Simulation summary

Calculations on ScZr2NbC4 (Imma, orthorhombic) with r²SCAN yield a density of 6.168 g/cm3, an average distance from each atom to its closest neighbor of 2.308 Å, a unit-cell edge length a of 6.554 Å, a lattice parameter b of 9.241 Å and a unit cell dimension c of 6.549 Å.
With r²SCAN, we obtain for ordered InP0.5As0.5 (P-3m1, trigonal) a density of 6.279 g/cm3, an average distance from each atom to its closest neighbor of 2.787 Å, a unit-cell edge length a of 3.925 Å, a unit cell dimension c of 26.60 Å and an average first-shell bond length around the In site of 2.889 Å.
Calculations on AgCuAl (Imma, orthorhombic) with r²SCAN yield a density of 7.563 g/cm3, an average distance from each atom to its closest neighbor of 2.596 Å, a unit-cell edge length a of 4.896 Å, a lattice parameter b of 5.166 Å, a unit cell dimension c of 6.889 Å and a ⟨dNN⟩ (Ag site, 16-fold coordination) of 2.952 Å.
Calculations on Ba4SbTe2I (Cmme, orthorhombic) with HSE06 yield a density of 4.929 g/cm3, an average distance from each atom to its closest neighbor of 3.478 Å, a unit-cell edge length a of 10.03 Å, a lattice parameter b of 14.07 Å and a unit cell dimension c of 10.06 Å.
With PBEsol, we obtain for Pb5S6 (C2/m, monoclinic) a density of 7.090 g/cm3, an average distance from each atom to its closest neighbor of 2.827 Å, a unit-cell edge length a of 7.066 Å, a lattice parameter b of 12.20 Å, a unit cell dimension c of 7.059 Å and a conventional unit cell angle β of 109.0 deg.
Calculations on ordered Ni2Ge0.5Si0.5 (P4/mmm, tetragonal) with r²SCAN yield a density of 7.331 g/cm3, an average distance from each atom to its closest neighbor of 2.290 Å, a unit-cell edge length a of 3.656 Å, a unit cell dimension c of 5.687 Å and a ⟨dNN⟩ (Ni site, 4-fold coordination) of 2.316 Å.
Calculations on Cu4Ge (P4/nbm, tetragonal) with r²SCAN yield a density of 8.110 g/cm3, an average distance from each atom to its closest neighbor of 2.407 Å, a unit-cell edge length a of 5.064 Å, a unit cell dimension c of 5.219 Å and a ⟨dNN⟩ (Cu site, 10-fold coordination) of 2.576 Å.
Calculations on ordered Sn0.5Ge0.25Si0.25O2 (I-4, tetragonal) with r²SCAN yield a density of 6.401 g/cm3, an average distance from each atom to its closest neighbor of 1.778 Å, a unit-cell edge length a of 4.746 Å, a unit cell dimension c of 10.74 Å and a ⟨dNN⟩ (Sn site, 8-fold coordination) of 2.202 Å.
Calculations on Hf5Zn (P4/mmm, tetragonal) with PBEsol yield a density of 13.11 g/cm3, an average distance from each atom to its closest neighbor of 2.978 Å, a unit-cell edge length a of 3.146 Å, a unit cell dimension c of 12.25 Å and a ⟨dNN⟩ (Hf site, 12-fold coordination) of 3.085 Å.
With PBEsol, we obtain for Sc3Co2Ga (P4/mmm, tetragonal) (spins alternating (100) planes) a density of 5.665 g/cm3 and an average distance from each atom to its closest neighbor of 2.696 Å.
With PBEsol, we obtain for Sc2AuGe3 (P3m1, trigonal) a density of 7.827 g/cm3, an average distance from each atom to its closest neighbor of 2.692 Å, a unit-cell edge length a of 4.442 Å, a unit cell dimension c of 6.267 Å and an average first-shell bond length around the Ge site of 2.848 Å.
With r²SCAN, we obtain for HfPdSb (P-62m, hexagonal) a density of 11.58 g/cm3, an average distance from each atom to its closest neighbor of 2.725 Å, a unit-cell edge length a of 6.978 Å, a unit cell dimension c of 4.149 Å and an average first-shell bond length around the Sb site of 2.727 Å.